Calculated properties

Formula, System, Method, Remark, Result
a-Sr20Ti20O60, "interstitial Al (Al_i), averaged over sites", HSE, this method failed its lab check; a learned potential made the glass; only 1 of 6 sites gave a value, effective correlation energy U for charge state +2 -0.33 eV
a-Si42.86N57.14, "Os-for-Si substitution (OsSi), averaged over sites", HSE, this method failed its lab check in oxides; a learned potential made the glass, effective correlation energy U for charge state +1 1.17 eV; effective correlation energy U for charge state 0 1.22 eV; effective correlation energy U for charge state -1 0.67 eV
amorphous GeO2, "interstitial C, mean over sites", HSE, this method failed its lab check; a learned potential made the glass; only 3 of 6 sites gave a value, effective correlation energy U for charge state +1 -1.18 eV; effective correlation energy U for charge state -1 0.06 eV
a-Hf33.33O66.67, "Rh-for-Hf substitution (RhHf), averaged over sites", HSE, this method failed its lab check; a learned potential made the glass, effective correlation energy U for charge state -1 1.36 eV; effective correlation energy U for charge state -2 0.74 eV